Simulation summary

InMoN2 in C2/m / r2SCAN+rVV10 / formation enthalpy -0.38 eV atom⁻¹